Simulation summary

hexagonal LaKO₂ (space group P6₃/mmc) by LDA => effective mass of electrons 0.94 m_e